DFT results

1. NiAs-type RhBi (P63/mmc): r²SCAN net magnetic moment 0.0 μB/atom
2. mercury cadmium selenide (HgCdSe2) (I-42d): HSE06+D3 net magnetic moment 0.0 μB/atom
3. sodium bismuth technetium oxide (NaBiTc2O6) (Pmn21): r2SCAN+rVV10 net magnetic moment 0.0 μB/atom
4. Zr2PON (Pnnm): r2SCAN+rVV10 net magnetic moment 0.0 μB/atom
5. In2GeTe4 (P-3): r2SCAN+rVV10 net magnetic moment 0.0 μB/atom
6. tin tungsten oxide (SnWO3) (R-3): r2SCAN+rVV10 net magnetic moment 0.0 μB/atom
7. lanthanum copper iron oxide (La2CuFeO6) (R-3): r2SCAN+U net magnetic moment 0.3 μB/atom
8. CaNi2 (P6/mmm): r²SCAN net magnetic moment 0.0 μB/atom